First-principles data

* SrFe4V2O12 (R-3, rhombohedral): r2SCAN+U maximum local moment m_max 3.94 μB, volume magnetization μ0M 0.00 T, E(lowest non-FM order) − E(FM) -172 meV per magnetic atom
* potassium pentafluorotellurate(IV) (Pbcm, orthorhombic): r2SCAN+rVV10 magnetization M 0.00 μB per atom